DFT results

optB88-vdW//r2SCAN+rVV10 gives the reaction Ru(tmm)(CO)3 → Ru(tmm)(CO)2* + CO (Ru(tmm)(CO)3 = tricarbonyl(trimethylenemethane)ruthenium) at a full inhibitor layer of 1,2,4-triazole (bound by triazole + OH* → C2H2N3* + H2O; 3.4 per nm²), less one molecule per cell, on amorphous SiO2 with 4.1 OH per nm² (1.45 nm² cell) (remark: not checked against measurements; one patch of a glass that a learned potential made; the slab has a lower form) a transition-state energy (relative to the separated reactants) of 1.05 eV, an activation barrier (from the adsorbed state) of 1.90 eV, a shift of the transition-state energy by the inhibitor (inhibited less uninhibited surface, each at its best site) of 0.34 eV, a reaction energy (from the separated reactants to the adsorbed products) of 0.73 eV and a reaction energy (from the separated reactants to the separated products) of 1.09 eV.